Simulation summary

lithium hexachlorohafnate (Li2HfCl6) in No. 148, uniaxial [11-20] strain of -3% / r²SCAN+rVV10 / energy relative to the unstrained structure 3.181 meV/atom / longitudinal stress in uniaxial tension (+) or compression (−) -1.570 GPa
barium monoaluminate (BaAl2O4) in No. 40, +1% biaxial strain parallel to (001) / AM05 / energy relative to the unstrained structure 1.676 meV/atom / average of the two in-plane principal stresses (tension taken as positive) 1.766 GPa
dehydroxylated pyrophyllite (Al2Si4O11), +0.75% biaxial strain parallel to (001) / SevenNet-0+D3(BJ) (machine-learned potential) / energy relative to the unstrained structure 1.241 meV/atom / average of the two in-plane principal stresses (tension taken as positive) 2.052 GPa
calcium indium oxide (CaIn2O4) in No. 227, -2.4% biaxial strain parallel to (001) / PBEsol / energy relative to the unstrained structure 5.847 meV/atom / average of the two in-plane principal stresses (tension taken as positive) -2.797 GPa